Simulation summary

[PET-OMat-S (machine-learned potential)] GaAl2Sb3 [P3m1, trigonal], cadmium substituting for aluminum (site 1 of 2), 1 in 8: substitution energy = 0.58 eV
[DFT-PBE] Cd2ZnS2Se [Imm2], (010) surface, 8.3 Å film: surface energy = 0.33 J/m2
[DFT-r2SCAN] TaNb2WRu2 [P4mm, tetragonal]: lattice constant a = 3.192 Å, lattice constant c = 9.520 Å
[DFT-PBEsol] BaSr3F4I4, two-dimensional (2D) nanosheet (remark: doubtful): ionization energy = 6.82 eV